DFT results

| Compound | Space group | Case | Method | Remark | Result |
|---|---|---|---|---|---|
| potassium tetrafluorocuprate(II) (K2CuF4) | C2/m | - | DFT-r2SCAN | doubtful: it includes the strain energy of another functional's geometry | energy of formation -2.48 eV per atom |
| ordered In0.5Al0.5P0.5Sb0.5 | Pmm2 | at 0.5 GPa | PET-OMat-S (machine-learned potential) | - | volume 22.2 Å³ per atom |